Calculated properties

the gas-phase reaction Rh(OAc)3 + H2 → RhH(OAc)2 + AcOH was studied in ωB97M-V//PBE0-D3(BJ) (remark: not checked against measurements), where its Gibbs energy of reaction at 298 K and 1 bar equals -7 kJ/mol, its Gibbs energy of reaction at 500 K and 1 bar equals -22 kJ/mol and its Gibbs energy of reaction at 700 K and 1 bar equals -36 kJ/mol.